Simulation summary

| formula | case | method | remark | result |
|---|---|---|---|---|
| free-standing (100) slab of nonpolar orthorhombic (Pbcn) HfO2 with 6 cation layers | clean surfaces, biaxial strain ε = -3%, indices of the 4.9 × 5.7 × 5.2 Å bulk cell | HSE06 on r2SCAN+rVV10 geometries | not checked against measurements; it may have no barrier to the lower form; only metastable | surface energy (mean of both faces, relative to the equally strained crystal) 2.19 J/m2; ΔE vs. unstrained bulk m-phase (P21/c) 749.7 meV per cation; magnitude of the vacuum potential step across the slab 0.24 eV |
| free-standing α-PbO2-type (Pbcn) GeO2(001) slab with 8 cation layers | Miller indices referred to a 4.3 × 5.3 × 4.8 Å cell, clean surface | one-shot HSE06 on r2SCAN+rVV10 orbitals and geometries | not checked against measurements | surface energy (mean of both faces) 1.21 J/m2; energy with the rutile-structured bulk (P42/mnm) taken as zero 331.6 meV per cation |